compound & symmetry & functional & remark & alloy formation enthalpy from the Pnma parent compounds BiSCl and BiSI [meV atom⁻¹] \\
\hline
Bi$_4$Cl$_3$IS$_4$ & Pm & PBEsol+D3(BJ) & doubtful: it includes the strain energy of another functional's geometry & 9.138 \\